Computed values

formula, space group, case, theory, remark, result
rhombohedral KLuO2, R-3m, "neutral V_Lu, 28-site supercell", PBEsol+SOC, -, total magnetic moment per cell 2.924 Bohr magnetons; maximum site-projected spin moment 0.232 Bohr magnetons; maximum absolute site-resolved orbital moment m_orb 0.051 Bohr magnetons
monoclinic Li2CrCl4, C2/c, "neutral Cr_i, 28-site supercell", TASK, not the ground state, total magnetic moment per cell 22 Bohr magnetons; maximum site-projected spin moment 3.919 Bohr magnetons
Cu2HgSnS4, I-42m, "Mo substituting for Hg, 1 in 4", r2SCAN+rVV10, "doubtful: the moment doesn't fit the electron count, so bands are partly filled on this k-mesh", total magnetic moment per cell 1.111 Bohr magnetons; maximum site-projected spin moment 0.739 Bohr magnetons
tetragonal MgGa2SnN4, I-42m, "In_Sn, 1 of 4 replaced", DFT (r2SCAN), doubtful, total magnetic moment per cell 0.402 Bohr magnetons; maximum site-projected spin moment 0.082 Bohr magnetons
AuAlClBr3, -, "S_Br (site 2 of 3) in a sheet, 1 of 18 replaced", DFT (PBEsol), -, total magnetic moment per cell 1 Bohr magnetons; maximum site-projected spin moment 0.353 Bohr magnetons
α-lithia, -, "Re_Li, with 2.5% rhenium", MS1, -, total magnetic moment per cell 2 Bohr magnetons; maximum site-projected spin moment 1.601 Bohr magnetons
monoclinic Ba6PtS5, C2/m, "Cl_S (site 3 of 3), 1 of 15 replaced", rMS-RPBEl, -, total magnetic moment per cell 0.999 Bohr magnetons; maximum site-projected spin moment 0.010 Bohr magnetons
tetragonal Bi2OS2, P4/nmm, "C_S (4-fold site), with 25% carbon", rVV10, "doubtful: the moment doesn't fit the electron count, so bands are partly filled on this k-mesh", total magnetic moment per cell 1.276 Bohr magnetons; maximum site-projected spin moment 0.755 Bohr magnetons
hexagonal Ba3CaRu2O9, P63/mmc, "neutral V_O (next to 2 Ru), 30-site supercell", DFT (r2SCAN), "not the ground state; doubtful: the cells may be in different spin or electronic states, so their differences needn't come from the stated change", total magnetic moment per cell 10 Bohr magnetons; maximum site-projected spin moment 1.649 Bohr magnetons
rhombohedral Ti2Cr2CN3, R-3m, "neutral Cr_Ti, 32-site supercell", HISS, -, total magnetic moment per cell 23.38 Bohr magnetons; maximum site-projected spin moment 2.658 Bohr magnetons
monoclinic lanthanum yttrium sulfide (LaYS3), P21/m, "As_S (5-fold site), 1 of 24 replaced", DFT (PBEsol), -, total magnetic moment per cell 1 Bohr magnetons; maximum site-projected spin moment 0.394 Bohr magnetons
orthorhombic silicon dichloride (SiCl2), Pnma, "As_Si, 1 of 8 replaced", r2SCAN+D3(BJ), doubtful, total magnetic moment per cell 0.004 Bohr magnetons; maximum site-projected spin moment 0.018 Bohr magnetons